First-principles data

Gd2Zn17 (space group R-3m) / r2SCAN / crystal density: 8.01 g cm⁻³ / atomization energy per atom: 2.02 eV per atom / total DOS at the Fermi energy: 0.21 per eV per atom